DFT (PBEsol) predicts that Zr₅Al₂C₃ (R3̄m) (+0.5% biaxial strain parallel to (0001)) has a lattice parameter a of 3.318 Å, a unit-cell edge length c of 51.27 Å, a mass density of 5.566 g/cc, a mean nearest-neighbor separation of 2.428 Å, a minimum distance from C to its nearest neighbors of 2.244 Å and a first-shell C bond distance (max.) of 2.372 Å.
DFT (PBE) gives B2 PtAl (+1.5% biaxial strain parallel to (001)) a lowest q = 0 optical phonon frequency ν_opt (minus sign if imaginary) of 203.8 cm^-1.
PBE+U predicts that Li2CrF5 (C2/c) has a lattice parameter a of 10.21 Å, a b-axis length of 5.160 Å, a unit-cell edge length c of 7.153 Å and an interaxial angle β in the conventional cell of 111.7 °.
DFT (r2SCAN) predicts that Sc₂AlN₃ (Immm) (ε_biax = +3% in the (001) plane, all other strains zero) has a harmonic average of the effective mass of holes over crystal directions of 0.448 m_0, an energy relative to the unstrained structure of 30.16 meV/atom and an avg. in-plane stress (+ = tension) of 14.82 GPa.
DFT (PBE) predicts that Ba₂CaCr₁₀Cd (Immm) has a net magnetization of 0.00 μ_B/atom.
revPBE predicts that a 2D slab of GeBiSbTe₄ (remark: doubtful) has a valence band maximum below the vacuum level of 5.16 eV.
DFT (PBEsol) gives HfTa₂Nb₂N₅ (I4mm) a DOS near E_F (about ±0.2 eV) of 0.356 states/eV per atom.
DFT (LDA) gives CuSn₅O₆ (P4mm) (+1.2% biaxial strain parallel to (001)) a cell volume per atom of 16.2 Å³/atom.
DFT (LDA) predicts that TaNbMo₂P₄ (Amm2) has a DOS near E_F (about ±0.2 eV) of 0.469 states/eV per atom.
SCAN gives AgHg2GaS4 (Pmn21) an E_f of -0.38 eV per atom.
DFT (PBEsol) predicts that Al₂PAs (R3m) (-1% biaxial strain parallel to (0001)) has a lattice parameter a of 3.902 Å, a unit-cell edge length c of 19.42 Å, a mass density of 3.109 g/cc, a mean nearest-neighbor separation of 2.385 Å, a minimum distance from Al to its nearest neighbors of 2.369 Å and a first-shell Al bond distance (max.) of 2.454 Å.
MACE-MPA-0 (machine-learned potential) gives TaWB2 (R-3m) a cell volume per atom of 11.6 Å³/atom.
DFT (r2SCAN) gives W₄S₇Se (P3m1) (-3% axial strain along [112̄0] at fixed cross-section) (remark: doubtful) an electron effective mass of 0.53 m_0.
DFT (PBEsol) gives ZrZn₂In (P4/mmm) a DOS near E_F (about ±0.2 eV) of 0.343 states/eV per atom, a Fermi-surface average of v_F of 6.115 10⁵ m/s, a modulus of rigidity (Hill average) of 64.87 GPa, a Young's modulus (Voigt–Reuss–Hill average) of 161.3 GPa, a second-order elastic constant C11 of 182.0 GPa and a second-order elastic constant C12 of 71.58 GPa.
DFT (r2SCAN) predicts that NiTi₂ (Fm3̄m) has a DOS near E_F (about ±0.2 eV) of 1.575 states/eV per atom and a Fermi-surface average of v_F of 2.033 10⁵ m/s.
PET-MAD-S 1.6 (machine-learned potential) predicts that LuPdGe (P6₃mc) has a lowest q = 0 optical phonon frequency ν_opt (minus sign if imaginary) of 86.23 cm^-1.
DFT (PBEsol) predicts that HfTi₃N₄ (Cmmm) (applied [100]–[010] shear of +0.75%) has a calculated E_gap of 0.00 eV.
DFT (PBEsol) gives WMo₃Ru₁₂ (Pmm2) an E_f of -0.06 eV per atom.
DFT (LDA) gives Mg₂SnSe₃ (P3̄m1) a harmonic average of the effective mass of holes over crystal directions of 0.290 m_0.
DFT (LDA) predicts that KAgBr₂ (P3̄m1) (+1.5% biaxial strain parallel to (0001)) has a cell volume per atom of 27.3 Å³/atom.
DFT (r2SCAN) gives Ta3VO10 (Amm2) a cell volume per atom of 16.3 Å³/atom.
DFT (PBE) predicts that Li₅Cl₄Br (R3̄m) has an incompressibility of 30 GPa.
DFT (LDA) gives a 2D slab of NbWS₂Se₂ (remark: doubtful) a work function Φ of 5.64 eV.
MS2 predicts that a 2D slab of HfTiS₂Se₂ (+2% in-plane biaxial strain) has a CBM depth below vacuum of 5.51 eV.